Simulation summary

Task: estimate the M11-L result for Nb1 Ni4 Ru2 Si10 W1 in C2, monoclinic (at 4.5 GPa).
Answer: density of states within about 0.4 eV of the Fermi level 0.226 states/eV per atom